Computed values

Compound  System  Method  Remark  Result
α-cristobalite SiO2(101) with 4.9 single silanols per nm²  ordered monolayer of the aminosilane C22H49NSi (O-H* + R-SiMe2(NMe2) → O-SiMe2R* + HNMe2, R = octadecyl), 2.45 molecules per nm², 2 per cell  rev-vdW-DF2  this kind of calculation missed its lab check; such tilts were far too large  mean chain tilt from the substrate normal 63.5 deg
the gas-phase reaction Li(OEt) → Li(OH) + C2H4  -  CCSD(T)//PBE0-D3(BJ)  not checked against measurements  enthalpy of activation, ΔH‡, at T = 298 K for one step 244.0 kJ mol⁻¹
reaction Me-amd* + HI* → HMe-amd* + I* on Ni(111)  HMe-amd: N,N'-dimethylacetamidine, Me-amd: N,N'-dimethylacetamidinate  optB88-vdW//rev-vdW-DF2  not checked against measurements  energy of reaction with all species adsorbed separately -1.67 eV
CoCl2 on Co/Si-terminated CoSi(100)  -  RPBE//rev-vdW-DF2  the same calculation in rev-vdW-DF2 missed its lab check  Ead (negative = bound) -2.61 eV; reaction energy of formation from solid cobalt, gaseous HCl and gaseous H2 -1.68 eV
polar orthorhombic (Pca21) Hf0.5Zr0.5O2 with Gd on 6.25% of the cation sites and compensating vacancies on 1.56% of the O sites  (111) film at -3% biaxial strain, one quasi-random Hf15Zr15Gd2O63 cell, single domain, axis 1 the long one and 3 along the polarization as counted from fluorite  r2SCAN  not checked against measurements  elastic tensor component C11 403 GPa; elastic tensor component C22 401 GPa; elastic tensor component C33 396 GPa; elastic tensor component C23 139 GPa; elastic tensor component C13 145 GPa; elastic tensor component C12 176 GPa
substitutional nitrogen impurity (N_O) in an amorphous oxide of Ga and Zn in the atomic ratio 1:2  oxygen position formerly bound to one gallium (1.82 Å) and two zinc atoms (1.92, 1.99 Å)  HISS  a learned potential made the glass; not checked against measurements, and a related check on crystals missed; one site in one model  reaction energy ΔE for V_O (charge 0) + ½N2 → filled site (charge -1) with EF at the conduction band minimum (negative if favourable) -0.63 eV; reaction energy ΔE for V_O (charge +2) + ½N2 → filled site (charge -1) with EF at the conduction band minimum (negative if favourable) -2.57 eV
a Si dangling bond (backed by three O) near the interface of SiO2 on Si(001) (model 2)  2.6 Å into the amorphous SiO2 from interface 1, total charge 0, reaction: among the atoms of Si• + HCl, a step that breaks H-Cl and Si-H and forms Si-H and Si-Cl  r²SCAN+rVV10  one path at one site in one model; a more direct path may be much lower; not checked against measurements  ETS relative to neutral DB + HCl(g) 0.38 eV
beta-Si3N4 (0001) surface, 6.0 NH2/nm² + 6.0 NH/nm²  reaction N-H* + N-SiH2I* → (N)2SiH2* + HI (later ligand exchange; following N-H* + SiH2I2 → N-SiH2I* + HI; the grafted Si is bonded to one NH of the surface), A = 1.50 nm² per surface cell  rev-vdW-DF2//r²SCAN+rVV10  not checked against measurements  reaction energy ΔEr to the isolated products 1.03 eV; ΔEr to the adsorbed product state, prior to desorption 0.12 eV; desorption energy E_des (gaseous product) 0.92 eV